When Co2Ni2GePb (P4mm) is calculated with DFT-r2SCAN, the DOS near EF (about ±0.2 eV) is 0.607 states/eV per atom, the spin polarisation in the vicinity of the Fermi level is -34.49 % and the maximum spin magnetic moment on a single atom is 1.671 μB. When LuCoPO (P4/nmm) ((001)-plane biaxial strain: +0.75%) is calculated with DFT-HSE06, the DOS near EF (about ±0.2 eV) is 0.138 states/eV per atom, the spin polarisation in the vicinity of the Fermi level is 32.65 %, the maximum spin magnetic moment on a single atom is 0.754 μB, the energy difference ΔE with respect to the unstrained lattice is 1.225 meV per atom and the mean in-plane stress (negative in compression) is 1.964 GPa. We ran DFT-r2SCAN on Nb4B2SnTe (P-6m2) (uniaxial strain ε = +2.4% along [11-20]) and found that its DOS near EF (about ±0.2 eV) is 0.380 states/eV per atom, its energy difference ΔE with respect to the unstrained lattice is 5.232 meV per atom and its uniaxial tensile stress (negative in compression) is 4.220 GPa. We ran r2SCAN+D3(BJ)-ATM on Sc2SiSe (R-3m) and found that its DOS near EF (about ±0.2 eV) is 0.194 states/eV per atom and its ⟨vF⟩ is 5.521 10⁵ m/s. We ran DFT-r2SCAN on Fe2AlSi (P4/mmm) and found that its DOS near EF (about ±0.2 eV) is 0.840 states/eV per atom and its ⟨vF⟩ is 2.831 10⁵ m/s. When RhGa (Pm-3m) (using the CoGa cell parameters) is calculated with optB86b-vdW, the DOS near EF (about ±0.2 eV) is 0.324 states/eV per atom, the ⟨vF⟩ is 5.625 10⁵ m/s, the intraband plasma frequency ωp (isotropic average) is 5.816 eV and the mean ρ0 × λ over crystal directions is 12.87 10⁻¹⁶ Ω m². When La3CAs (Pm-3m) is calculated with DFT-PBEsol, the DOS near EF (about ±0.2 eV) is 0.725 states/eV per atom, the G_Hill is 37.14 GPa, the polycrystalline Young's modulus (Hill) is 94.26 GPa, the stiffness matrix element C11 is 145.2 GPa, the stiffness matrix element C12 is 29.39 GPa and the stiffness matrix element C44 is 27.37 GPa. When Zr2TaVN4 (P3m1) is calculated with HISS (remark: doubtful: the average over energy may be far from the value at the Fermi level itself, and can even change the other way), the DOS near EF (about ±0.2 eV) is 0.183 states/eV per atom. We ran HSE12 on ScTaC2 (R-3m) (using the YTaC2 cell parameters) and found that its DOS near EF (about ±0.2 eV) is 0.091 states/eV per atom. When Co2NiAl3 (P4/mmm) is calculated with vdW-DF3-opt2, the DOS near EF (about ±0.2 eV) is 0.580 states/eV per atom. We ran r2SCAN+rVV10 on Sr2Zn3Al4Si (P-4m2) and found that its DOS near EF (about ±0.2 eV) is 0.286 states/eV per atom. When Ca2AuMg (P4/mmm) is calculated with HISS+SOC, the DOS near EF (about ±0.2 eV) is 0.583 states/eV per atom and the ⟨vF⟩ is 5.636 10⁵ m/s. When NbCdBr4 (C2/m) is calculated with vdW-DF3-opt1, the DOS near EF (about ±0.2 eV) is 0.484 states/eV per atom. We ran DFT-HSE06 on CoAg2Cu (P4/mmm) and found that its DOS near EF (about ±0.2 eV) is 0.281 states/eV per atom, its spin polarisation in the vicinity of the Fermi level is -16.26 % and its maximum spin magnetic moment on a single atom is 2.416 μB. When PdNiGe (P4/nmm) (uniaxial strain ε = -1% along [001]) is calculated with DFT (LDA), the DOS near EF (about ±0.2 eV) is 0.154 states/eV per atom, the energy difference ΔE with respect to the unstrained lattice is 0.931 meV per atom and the uniaxial tensile stress (negative in compression) is -2.346 GPa. We ran DFT-r2SCAN on delta-AuSn (P63/mmc) (+3% uniaxial strain along [1-100], other dimensions held) and found that its DOS near EF (about ±0.2 eV) is 0.325 states/eV per atom, its ⟨vF⟩ is 11.78 10⁵ m/s, its energy difference ΔE with respect to the unstrained lattice is 6.852 meV per atom and its uniaxial tensile stress (negative in compression) is 3.029 GPa. When TiIrPtAu (Pmmm) is calculated with DFT-PBEsol, the DOS near EF (about ±0.2 eV) is 0.397 states/eV per atom and the ⟨vF⟩ is 2.869 10⁵ m/s. When VTa2N3 (R32) is calculated with DFT (LDA), the DOS near EF (about ±0.2 eV) is 0.070 states/eV per atom. When Ti3Al (Pm-3m) (using the Ti3In cell parameters) is calculated with DFT-r2SCAN, the DOS near EF (about ±0.2 eV) is 1.077 states/eV per atom, the intraband plasma frequency ωp (isotropic average) is 3.067 eV and the mean ρ0 × λ over crystal directions is 12.79 10⁻¹⁶ Ω m². We ran DFT-HSE06 on CaHfNbIr2 (I-4m2) (using the CaTiNbIr2 cell parameters) and found that its DOS near EF (about ±0.2 eV) is 0.468 states/eV per atom. We ran MS2 on L10 VPt and found that its DOS near EF (about ±0.2 eV) is 0.617 states/eV per atom and its ⟨vF⟩ is 4.937 10⁵ m/s. When Ba2CaNbO6 (C2/m) (-4.5% strain along the [100] axis, no transverse cell relaxation) is calculated with DFT-HSE06, the DOS near EF (about ±0.2 eV) is 0.645 states/eV per atom, the energy difference ΔE with respect to the unstrained lattice is 17.74 meV per atom and the uniaxial tensile stress (negative in compression) is -9.306 GPa. When MnCoZn4 (P4/mmm) (uniaxial strain ε = -1% along [100]) is calculated with DFT-PBEsol, the DOS near EF (about ±0.2 eV) is 0.574 states/eV per atom, the spin polarisation in the vicinity of the Fermi level is -13.20 %, the maximum spin magnetic moment on a single atom is 2.635 μB, the energy difference ΔE with respect to the unstrained lattice is 0.390 meV per atom and the uniaxial tensile stress (negative in compression) is -0.817 GPa. When GeTe (Cmcm) is calculated with rev-vdW-DF2, the DOS near EF (about ±0.2 eV) is 0.268 states/eV per atom and the ⟨vF⟩ is 4.655 10⁵ m/s. When MgHg2S3 (Immm) is calculated with optB86b-vdW, the DOS near EF (about ±0.2 eV) is 0.284 states/eV per atom. When L12 TiPd3 ((001)-plane biaxial strain: +2%) is calculated with DFT-PBEsol, the DOS near EF (about ±0.2 eV) is 0.567 states/eV per atom, the ⟨vF⟩ is 2.038 10⁵ m/s, the energy difference ΔE with respect to the unstrained lattice is 9.508 meV per atom and the mean in-plane stress (negative in compression) is 5.118 GPa. We ran DFT (LDA) on Ti2CuAl3 (R-3m) ((11-20)-plane biaxial strain: +1.5%) and found that its DOS near EF (about ±0.2 eV) is 1.024 states/eV per atom and its maximum spin magnetic moment on a single atom is 0.000 μB. When Ni2AuCd (P4/mmm) (uniaxial strain ε = +0.5% along [100]) is calculated with BEEF-vdW, the DOS near EF (about ±0.2 eV) is 0.915 states/eV per atom, the ⟨vF⟩ is 2.908 10⁵ m/s, the energy difference ΔE with respect to the unstrained lattice is -0.027 meV per atom and the uniaxial tensile stress (negative in compression) is 0.252 GPa. We ran HSE12s+SOC on ZnTl2 (I4/mcm) and found that its DOS near EF (about ±0.2 eV) is 0.357 states/eV per atom. We ran DFT-PBEsol on In (I4/mmm) (remark: doubtful: the k-mesh, or the interpolation on it, may be too coarse) and found that its DOS near EF (about ±0.2 eV) is 0.432 states/eV per atom. We ran DFT-PBEsol on RbNaIn2Si2 (P4mm) and found that its DOS near EF (about ±0.2 eV) is 0.171 states/eV per atom. When TaZrC (P3m1) is calculated with DFT-r2SCAN, the DOS near EF (about ±0.2 eV) is 0.944 states/eV per atom, the ⟨vF⟩ is 2.938 10⁵ m/s, the intraband plasma frequency ωp (isotropic average) is 4.425 eV, the basal-plane Drude plasma energy ħω_p is 4.441 eV, the Drude plasma frequency for light polarized along c is 4.391 eV and the mean ρ0 × λ over crystal directions is 8.737 10⁻¹⁶ Ω m².